DFT results

Crystal  System  Method  Remark  Result
wurtzite ZnO with Li on 25% of the cation sites and Al on 25% of the cation sites  stress-free, one quasi-random Zn24Li12Al12O48 cell, uniform polarization reversal through the layered hexagonal structure  r2SCAN+rVV10  not checked against measurements  ferroelectric switching barrier 60.3 meV per formula unit; ΔE(reversed − initial), same dopant site occupancy 3.0 meV per formula unit; ferroelectric polarization P_s along c, half of the total reversal 2P_s 86.0 μC cm⁻²
La- and Mo-codoped o-ZrO2 (Pca2₁), La at 6.25% and Mo at 3.12% of the cation sublattice  stress-free, one quasi-random Zr29La2MoO64 cell, lowest unconstrained path found for polarization reversal in 32 formula units  LDA  not checked against measurements  ferroelectric switching barrier 13.3 meV per formula unit
o-Hf0.5Zr0.5O2 (Pca2₁, polar)  (011) film at -1% biaxial strain, one quasi-random Hf16Zr16O64 cell, uniform polarization reversal with oxygen crossing the cation planes, through Pbcm  r2SCAN  not checked against measurements  ferroelectric switching barrier 161.6 meV per formula unit; ferroelectric polarization P_s along c, half of the total reversal 2P_s 67.3 μC cm⁻²
polar orthorhombic (Pca21) HfO2 with Nd on 6.25% of the cation sites and compensating vacancies on 1.56% of the O sites  (001) film at -2% biaxial strain, one quasi-random Hf30Nd2O63 cell, uniform polarization reversal with oxygen crossing the cation planes, through Pbcm  PBEsol  not checked against measurements  ferroelectric switching barrier 141.5 meV per formula unit; ΔE(reversed − initial), same dopant site occupancy 3.8 meV per formula unit; ferroelectric polarization P_s along c, half of the total reversal 2P_s 66.0 μC cm⁻²
wurtzite ZnO with Ca on 25% of the cation sites  (0001) film at -2% biaxial strain, one quasi-random Zn36Ca12O48 cell, uniform polarization reversal through the layered hexagonal structure  r2SCAN+rVV10  not checked against measurements  ferroelectric switching barrier 177.3 meV per formula unit; ΔE(reversed − initial), same dopant site occupancy 5.8 meV per formula unit; ferroelectric polarization P_s along c, half of the total reversal 2P_s 80.5 μC cm⁻²
wurtzite-structure Al0.75Sc0.25N with 6.25% cation-site occupancy by zirconium and 2.08% charge-compensating metal-site vacancies  (0001) film at 0% biaxial strain, one quasi-random Al32Sc12Zr3N48 cell, uniform polarization reversal through the layered hexagonal structure  HSE06 on r2SCAN+rVV10 geometries  not checked against measurements  ferroelectric switching barrier 198.9 meV per formula unit
polar orthorhombic (Pca21) ZrO2 with Nd on 6.25% of the cation sites and compensating vacancies on 1.56% of the O sites  (001) film at 0% biaxial strain, one quasi-random Zr30Nd2O63 cell, uniform polarization reversal with the polar and spacer layers swapping roles  HSE06 on r2SCAN+rVV10 geometries  not checked against measurements  ferroelectric switching barrier 32.1 meV per formula unit
Mg-Mo co-doped wurtzite GaN with 12.5% Mg and 4.17% Mo on the cation sites  stress-free, one quasi-random Ga40Mg6Mo2N48 cell, lowest unconstrained path found for polarization reversal in 48 formula units  HSE06 on r2SCAN+rVV10 geometries  not checked against measurements  ferroelectric switching barrier 93.0 meV per formula unit
polar orthorhombic (Pca21) HfO2 with Y on 6.25% of the cation sites and Ta on 6.25% of the cation sites  (001) film at -2% biaxial strain, one quasi-random Hf28Y2Ta2O64 cell, uniform polarization reversal through the tetragonal structure  r2SCAN  not checked against measurements  ferroelectric switching barrier 91.7 meV per formula unit; ΔE(reversed − initial), same dopant site occupancy -3.9 meV per formula unit; ferroelectric polarization P_s along c, half of the total reversal 2P_s 57.9 μC cm⁻²
wurtzite AlN with Zn on 16.7% of the cation sites and Si on 16.7% of the cation sites  (0001) film at -3% biaxial strain, one quasi-random Al32Zn8Si8N48 cell, uniform polarization reversal through the layered hexagonal structure  HSE06 on r2SCAN+rVV10 geometries  not checked against measurements  ferroelectric switching barrier 687.3 meV per formula unit
wurtzite ZnS doped with 50% Mg on the cation sites  stress-free, one quasi-random Zn24Mg24S48 cell, uniform polarization reversal through the layered hexagonal structure  r2SCAN  not checked against measurements  ferroelectric switching barrier 211.8 meV per formula unit; ΔE(reversed − initial), same dopant site occupancy 0.1 meV per formula unit
Sc- and W-codoped o-ZrO2 (Pca2₁), Sc at 6.25% and W at 3.12% of the cation sublattice  stress-free, one quasi-random Zr29Sc2WO64 cell, uniform polarization reversal with the polar and spacer layers swapping roles  r2SCAN  not checked against measurements; another path to the same state is lower  ferroelectric switching barrier 63.1 meV per formula unit
HfO2 (polar orthorhombic Pca2₁) doped with Sc on 6.25% of the cation sublattice and charge-balanced by vacancies on 1.56% of O sites  (001) film at +2% biaxial strain, one quasi-random Hf30Sc2O63 cell, lowest unconstrained path found for polarization reversal in 32 formula units  PBEsol  not checked against measurements; the path passes a structure below both polar states  ferroelectric switching barrier 12.7 meV per formula unit
polar Pca2₁ HfO2 with cation-site Al and anion-site H fractions of 6.25% and 3.12% respectively  stress-free, one quasi-random Hf30Al2O62H2 cell, uniform polarization reversal with oxygen crossing the cation planes, through Pbcm  r2SCAN  not checked against measurements  ferroelectric switching barrier 184.5 meV per formula unit; ΔE(reversed − initial), same dopant site occupancy 34.7 meV per formula unit; ferroelectric polarization P_s along c, half of the total reversal 2P_s 76.0 μC cm⁻²
Li-Ti co-doped wurtzite AlN with 8.33% Li and 16.7% Ti on the cation sites  stress-free, one quasi-random Al36Ti8Li4N48 cell, lowest unconstrained path found for polarization reversal in 48 formula units  r2SCAN+rVV10  not checked against measurements  ferroelectric switching barrier 65.8 meV per formula unit
wurtzite BeO  stress-free, uniform polarization reversal through the layered hexagonal structure  RPA@r2SCAN on r2SCAN+rVV10 geometries  not checked against measurements; the saddle didn't fully converge; the band's highest image may be no saddle  ferroelectric switching barrier 308.7 meV per formula unit
polar orthorhombic (Pca21) Hf0.5Zr0.5O2 with Sc on 12.5% of the cation sites and compensating vacancies on 3.12% of the O sites  (001) film at -2% biaxial strain, one quasi-random Hf14Zr14Sc4O62 cell, lowest unconstrained path found for polarization reversal in 32 formula units  r2SCAN+rVV10  not checked against measurements; the polar phase is strongly distorted  ferroelectric switching barrier 20.8 meV per formula unit
HfO2 (polar orthorhombic Pca2₁) doped with Gd on 6.25% of the cation sublattice and charge-balanced by vacancies on 1.56% of O sites  (001) film at 0% biaxial strain, one quasi-random Hf30Gd2O63 cell, lowest unconstrained path found for polarization reversal in 32 formula units  HSE06 on r2SCAN+rVV10 geometries  not checked against measurements; the path passes a structure below both polar states  ferroelectric switching barrier 34.7 meV per formula unit
polar orthorhombic (Pca21) ZrO2 with Ti on 12.5% of the cation sites  (111) film at +2% biaxial strain, one quasi-random Zr28Ti4O64 cell, lowest unconstrained path found for polarization reversal in 32 formula units  PBEsol  not checked against measurements; the polar phase is strongly distorted  ferroelectric switching barrier 3.5 meV per formula unit
wurtzite ZnS with Cd on 41.7% of the cation sites  stress-free, one quasi-random Zn28Cd20S48 cell, uniform polarization reversal through the layered hexagonal structure  r2SCAN+rVV10  not checked against measurements  ferroelectric switching barrier 273.3 meV per formula unit; ΔE(reversed − initial), same dopant site occupancy -0.3 meV per formula unit; ferroelectric polarization P_s along c, half of the total reversal 2P_s 59.4 μC cm⁻²
Mg-Hf co-doped wurtzite AlN with 8.33% Mg and 8.33% Hf on the cation sites  (0001) film at +3% biaxial strain, one quasi-random Al40Mg4Hf4N48 cell, lowest unconstrained path found for polarization reversal in 48 formula units  r2SCAN+rVV10  not checked against measurements  ferroelectric switching barrier 65.4 meV per formula unit
Mg-Si co-doped wurtzite GaN with 8.33% Mg and 8.33% Si on the cation sites  (0001) film at +2% biaxial strain, one quasi-random Ga40Mg4Si4N48 cell, lowest unconstrained path found for polarization reversal in 48 formula units  HSE06 on r2SCAN+rVV10 geometries  not checked against measurements  ferroelectric switching barrier 91.1 meV per formula unit
wurtzite GaN with Ca on 16.7% of the cation sites and Ti on 16.7% of the cation sites  (0001) film at 0% biaxial strain, one quasi-random Ga32Ca8Ti8N48 cell, lowest unconstrained path found for polarization reversal in 48 formula units  r2SCAN+rVV10  not checked against measurements  ferroelectric switching barrier 72.6 meV per formula unit
polar Pca2₁ phase of HfO2 with 12.5 cat.% Ce  (111) film at -2% biaxial strain, one quasi-random Hf28Ce4O64 cell, uniform polarization reversal with the polar and spacer layers swapping roles  HSE06 on r2SCAN+rVV10 geometries  not checked against measurements  ferroelectric switching barrier 30.3 meV per formula unit
AlN in the wurtzite structure with 12.5% Mg and 12.5% Zr cation substitution in the form of all-dopant cation columns along the c direction  stress-free, Al36Mg6Zr6N48 cell, uniform polarization reversal through the layered hexagonal structure  r2SCAN+rVV10  not checked against measurements  ferroelectric switching barrier 154.1 meV per formula unit; ΔE(reversed − initial), same dopant site occupancy 4.2 meV per formula unit; ferroelectric polarization P_s along c, half of the total reversal 2P_s 115.2 μC cm⁻²